Simulation summary

crystal	symmetry	theory	volume [Å³ per atom]
Al2 As2 In1 N1	#119	r²SCAN	19.1